{"formula": "amorphous HfO2 with a surface fluorine density of 6.7 nm⁻²", "case": "surface Hf atom (bonded to 7 O, and to F of the adsorbate; 3.8 Å below the adsorbate-free surface's top heavy atom) beside intact adsorbed F2, at a coverage of 0.84/nm²", "xc": "HSE06 ΔSCF on r2SCAN+rVV10 geometries", "remark": "its lab check passed, but had no case like this; one small patch, and a learned potential made the glass; the surface is metastable, as it has a lower form; partly dissociated, with a bond stretched by over 18%; at best metastable, as a reacted form is lower; less sure for a transition metal in a compound", "ΔEB(Hf 4f7/2) relative to the substrate line [eV]": 0.63}